Computed values

Q: What does r²SCAN give for yttrium-doped wurtzite GaN (8.33% of cation sites) ((0001) thin film under +1% biaxial strain, one quasirandom Ga<sub>44</sub>Y<sub>4</sub>N<sub>48</sub> supercell, monodomain state) (remark: not checked against measurements)?
A: The elastic constant C11 is 305 GPa, the elastic constant C12 is 119 GPa, the elastic constant C13 is 100 GPa, the elastic constant C33 is 314 GPa and the elastic constant C44 is 90 GPa.

Task: estimate the r²SCAN result for wurtzite GaN alloyed with Sr and Ge at 12.5% and 12.5% of the cation sites, respectively (zero stress, single Ga<sub>36</sub>Sr<sub>6</sub>Ge<sub>6</sub>N<sub>48</sub> SQS, monodomain state) (remark: not checked against measurements).
Answer: elastic constant C11 268 GPa, elastic constant C12 119 GPa, elastic constant C13 92 GPa, elastic constant C33 293 GPa and elastic constant C44 73 GPa

Q: What does HSE give for wurtzite-type Zn<sub>0.67</sub>Mg<sub>0.33</sub>O containing Ce at 4.17% of cation sites and charge-balancing cation vacancies at 4.17% of cation sites (zero stress, single Zn<sub>28</sub>Mg<sub>16</sub>Ce<sub>2</sub>O<sub>48</sub> SQS, monodomain state) (remark: not checked against measurements)?
A: The elastic constant C11 is 177 GPa, the elastic constant C12 is 100 GPa, the elastic constant C13 is 87 GPa, the elastic constant C33 is 149 GPa and the elastic constant C44 is 46 GPa.

Q: What does HSE give for wurtzite Al<sub>0.75</sub>Sc<sub>0.25</sub>N with substitutional Zn (4.17% of cations) and substitutional O (4.17% of anions) (zero stress, single Al<sub>34</sub>Sc<sub>12</sub>Zn<sub>2</sub>N<sub>46</sub>O<sub>2</sub> SQS, monodomain state) (remark: not checked against measurements)?
A: The elastic constant C11 is 322 GPa, the elastic constant C12 is 143 GPa, the elastic constant C13 is 128 GPa, the elastic constant C33 is 245 GPa and the elastic constant C44 is 103 GPa.

Task: estimate the r²SCAN result for vacancy-compensated Mg-doped Pca2₁ Hf<sub>0.5</sub>Zr<sub>0.5</sub>O<sub>2</sub>, Mg on 3.12% of cation sites and vacancies on 1.56% of O sites (one Zr<sub>16</sub>Hf<sub>15</sub>MgO<sub>63</sub> quasi-random supercell as a single-domain (001) film, equibiaxial strain of -2%, Voigt axes set with 1 on the long axis and 3 on the polarization vector counted from the fluorite structure) (remark: not checked against measurements).
Answer: elastic constant C11 429 GPa, elastic constant C22 401 GPa, elastic constant C33 422 GPa, elastic constant C23 150 GPa, elastic constant C13 133 GPa and elastic constant C12 189 GPa

Q: What does r2SCAN+rVV10 give for polar orthorhombic (Pca21) Hf0.5Zr0.5O2 ((011) film at +3% biaxial strain, one quasi-random Hf16Zr16O64 cell, single domain, axis 1 the long one and 3 along the polarization as counted from fluorite) (remark: not checked against measurements)?
A: The elastic constant C11 is 190 GPa, the elastic constant C22 is 347 GPa, the elastic constant C33 is 349 GPa, the elastic constant C23 is 99 GPa, the elastic constant C13 is 33 GPa and the elastic constant C12 is 64 GPa.

Task: estimate the DFT-LDA result for vacancy-compensated Sc-doped Pca2₁ HfO<sub>2</sub>, Sc on 6.25% of cation sites and vacancies on 1.56% of O sites (fully relaxed, one Hf<sub>30</sub>Sc<sub>2</sub>O<sub>63</sub> special quasirandom structure (SQS), single-domain, x_1 along the long axis and x_3 along P, with P referenced to fluorite) (remark: not checked against measurements).
Answer: elastic constant C11 415 GPa, elastic constant C22 406 GPa, elastic constant C33 402 GPa, elastic constant C23 139 GPa, elastic constant C13 134 GPa and elastic constant C12 168 GPa

Q: What does HSE give for wurtzite Al<sub>0.67</sub>Sc<sub>0.33</sub>N alloyed with Zn and Ti at 4.17% and 4.17% of the cation sites, respectively (zero stress, single Al<sub>28</sub>Sc<sub>16</sub>Ti<sub>2</sub>Zn<sub>2</sub>N<sub>48</sub> SQS, monodomain state) (remark: not checked against measurements)?
A: The elastic constant C11 is 304 GPa, the elastic constant C12 is 149 GPa, the elastic constant C13 is 134 GPa, the elastic constant C33 is 193 GPa and the elastic constant C44 is 100 GPa.

Q: What does HSE give for vacancy-compensated Tm-doped Pca2₁ ZrO<sub>2</sub>, Tm on 12.5% of cation sites and vacancies on 3.12% of O sites (fully relaxed, one Zr<sub>28</sub>Tm<sub>4</sub>O<sub>62</sub> special quasirandom structure (SQS), single-domain, x_1 along the long axis and x_3 along P, with P referenced to fluorite) (remark: not checked against measurements; the polar phase is strongly distorted)?
A: The elastic constant C11 is 323 GPa, the elastic constant C22 is 391 GPa, the elastic constant C33 is 383 GPa, the elastic constant C23 is 128 GPa, the elastic constant C13 is 93 GPa and the elastic constant C12 is 122 GPa.

Task: estimate the GGA-PBEsol result for wurtzite-type AlN containing Zr at 6.25% of cation sites and charge-balancing cation vacancies at 2.08% of cation sites ((0001) thin film under 0% biaxial strain, one quasirandom Al<sub>44</sub>Zr<sub>3</sub>N<sub>48</sub> supercell, monodomain state) (remark: not checked against measurements).
Answer: elastic constant C11 343 GPa, elastic constant C12 139 GPa, elastic constant C13 111 GPa, elastic constant C33 290 GPa and elastic constant C44 104 GPa

Task: estimate the DFT-LDA result for vacancy-compensated Sr-doped Pca2₁ Hf<sub>0.5</sub>Zr<sub>0.5</sub>O<sub>2</sub>, Sr on 3.12% of cation sites and vacancies on 1.56% of O sites (one Zr<sub>16</sub>Hf<sub>15</sub>SrO<sub>63</sub> quasi-random supercell as a single-domain (111) film, equibiaxial strain of 0%, Voigt axes set with 1 on the long axis and 3 on the polarization vector counted from the fluorite structure) (remark: not checked against measurements).
Answer: elastic constant C11 395 GPa, elastic constant C22 381 GPa, elastic constant C33 372 GPa, elastic constant C23 129 GPa, elastic constant C13 130 GPa and elastic constant C12 161 GPa

Task: estimate the r2SCAN+rVV10 result for polar orthorhombic (Pca21) Hf0.5Zr0.5O2 with Al on 3.12% of the cation sites, Ga on 3.12% of the cation sites and compensating vacancies on 1.56% of the O sites (stress-free, one quasi-random Hf15Zr15AlGaO63 cell, single domain, axis 1 the long one and 3 along the polarization as counted from fluorite) (remark: not checked against measurements).
Answer: elastic constant C11 331 GPa, elastic constant C22 388 GPa, elastic constant C33 395 GPa, elastic constant C23 131 GPa, elastic constant C13 99 GPa and elastic constant C12 130 GPa

Task: estimate the GGA-PBEsol result for polar Pca2₁ HfO<sub>2</sub> with cation-site fractions of 6.25% Y and 6.25% Nb (one Hf<sub>28</sub>Y<sub>2</sub>Nb<sub>2</sub>O<sub>64</sub> quasi-random supercell as a single-domain (001) film, equibiaxial strain of 0%, Voigt axes set with 1 on the long axis and 3 on the polarization vector counted from the fluorite structure) (remark: not checked against measurements).
Answer: elastic constant C11 374 GPa, elastic constant C22 388 GPa, elastic constant C33 378 GPa, elastic constant C23 129 GPa, elastic constant C13 115 GPa and elastic constant C12 147 GPa

Q: What does DFT-LDA give for polar orthorhombic (Pca21) HfO2 with Be on 9.38% of the cation sites and compensating vacancies on 4.69% of the O sites (stress-free, one quasi-random Hf29Be3O61 cell, single domain, axis 1 the long one and 3 along the polarization as counted from fluorite) (remark: not checked against measurements; the polar phase is strongly distorted; a more distorted form of the stress-free polar phase is lower)?
A: The elastic constant C11 is 352 GPa, the elastic constant C22 is 380 GPa, the elastic constant C33 is 378 GPa, the elastic constant C23 is 128 GPa, the elastic constant C13 is 126 GPa and the elastic constant C12 is 135 GPa.

Task: estimate the r2SCAN+rVV10 result for wurtzite GaN alloyed with Be and Si at 12.5% and 12.5% of the cation sites, respectively (zero stress, single Ga<sub>36</sub>Be<sub>6</sub>Si<sub>6</sub>N<sub>48</sub> SQS, monodomain state) (remark: not checked against measurements).
Answer: elastic constant C11 380 GPa, elastic constant C12 133 GPa, elastic constant C13 96 GPa, elastic constant C33 399 GPa and elastic constant C44 105 GPa

Task: estimate the GGA-PBEsol result for Ge-doped polar orthorhombic Hf<sub>0.5</sub>Zr<sub>0.5</sub>O<sub>2</sub> (Pca2₁) with Ge on 6.25% of cation sites (one Hf<sub>15</sub>Zr<sub>15</sub>Ge<sub>2</sub>O<sub>64</sub> quasi-random supercell as a single-domain (111) film, equibiaxial strain of 0%, Voigt axes set with 1 on the long axis and 3 on the polarization vector counted from the fluorite structure) (remark: not checked against measurements).
Answer: elastic constant C11 309 GPa, elastic constant C22 370 GPa, elastic constant C33 373 GPa, elastic constant C23 130 GPa, elastic constant C13 97 GPa and elastic constant C12 122 GPa